DFT results

crystal, symmetry, case, method, remark, result
(1 1 0) FePd3 surface, Pmmm, 8.9 Å slab, GGA-PBE, -, electronic density of states near the Fermi level (within about 0.2 eV) 0.827 states/eV per atom; spin polarization near EF -47.64 %
PdNiInSb, Pmn21, -, r2SCAN+rVV10, -, electronic density of states near the Fermi level (within about 0.2 eV) 0.334 states/eV per atom
In, I4/mmm, "(001) surface, 18.3 Å film", optB88-vdW, doubtful, electronic density of states near the Fermi level (within about 0.2 eV) 0.631 states/eV per atom
AuIn4, Ccce, -, WC, -, electronic density of states near the Fermi level (within about 0.2 eV) 0.368 states/eV per atom
(0 1 0) RhSi surface, P21/c, 9.2 Å slab, GGA-PBE, -, electronic density of states near the Fermi level (within about 0.2 eV) 0.316 states/eV per atom
(1 0 0) Ti2Co4AgAl surface, Cmmm, 9.1 Å slab, GGA-PBEsol, -, electronic density of states near the Fermi level (within about 0.2 eV) 0.659 states/eV per atom
(0 1 0) WMo2Si6 surface, Immm, 7.8 Å slab, GGA-PBEsol, -, electronic density of states near the Fermi level (within about 0.2 eV) 0.525 states/eV per atom
GeNiSi, -, "thin film exposing the (110) face, around 8 angstroms thick, outermost silicon swapped out for titanium", GGA-PBEsol, -, electronic density of states near the Fermi level (within about 0.2 eV) 0.556 states/eV per atom
Ti2CN, R-3m, "(11-20) surface, 6.0 Å film", r²SCAN, -, electronic density of states near the Fermi level (within about 0.2 eV) 0.564 states/eV per atom
W2CoNi, Pmmm, -, GGA-PBE, -, electronic density of states near the Fermi level (within about 0.2 eV) 0.682 states/eV per atom; mean Fermi velocity ⟨vF⟩ 3.883 10⁵ m/s
(0 1 0) TaVH surface, Cm, 8.1 Å slab, GGA-PBEsol, -, electronic density of states near the Fermi level (within about 0.2 eV) 0.864 states/eV per atom
Ni2GeSi, Pmc21, "(010) surface, 17.3 Å film", GGA-PBEsol, -, electronic density of states near the Fermi level (within about 0.2 eV) 0.440 states/eV per atom
(1 0 0) GeSi2C2Sn surface, Imm2, 4.7 Å slab, GGA-PBEsol, -, electronic density of states near the Fermi level (within about 0.2 eV) 0.356 states/eV per atom
(1 1 0) NbC surface, F-43m, 10.3 Å slab, revPBE, -, electronic density of states near the Fermi level (within about 0.2 eV) 0.463 states/eV per atom
(0 1 0) IrRhPd2 surface, C2/m, 6.8 Å slab, LDA, -, electronic density of states near the Fermi level (within about 0.2 eV) 1.826 states/eV per atom
(0 1 0) Mn2CoNiP2 surface, P21/m, 5.1 Å slab, GGA-PBEsol, -, electronic density of states near the Fermi level (within about 0.2 eV) 0.722 states/eV per atom; spin polarization near EF -7.93 %; highest spin moment of any atom 2.972 Bohr magnetons
HfTiGe2, Amm2, "(010) surface, 7.7 Å film", GGA-PBE, -, electronic density of states near the Fermi level (within about 0.2 eV) 0.786 states/eV per atom
TiNbCN, P3m1, -, GGA-PBE, -, electronic density of states near the Fermi level (within about 0.2 eV) 0.733 states/eV per atom; mean Fermi velocity ⟨vF⟩ 2.464 10⁵ m/s
(0 1 0) WMo3 surface, Immm, 8.9 Å slab, LDA, -, electronic density of states near the Fermi level (within about 0.2 eV) 0.895 states/eV per atom
YCuAs2, P4/nmm, -, r²SCAN, -, electronic density of states near the Fermi level (within about 0.2 eV) 0.227 states/eV per atom
TiPdSi2, Pmn21, -, GGA-PBE, -, electronic density of states near the Fermi level (within about 0.2 eV) 0.436 states/eV per atom; Voigt–Reuss–Hill shear modulus 37.36 GPa; Young's modulus E in the Hill approximation 103.1 GPa
GaAlNAs, P3m1, -, GGA-PBEsol, -, electronic density of states near the Fermi level (within about 0.2 eV) 0.103 states/eV per atom
HfTiGeSi3, C2, -, GGA-PBEsol, -, electronic density of states near the Fermi level (within about 0.2 eV) 0.334 states/eV per atom
(0001) ScCd3 surface, P63/mmc, 9.6 Å slab, WC, doubtful, electronic density of states near the Fermi level (within about 0.2 eV) 0.697 states/eV per atom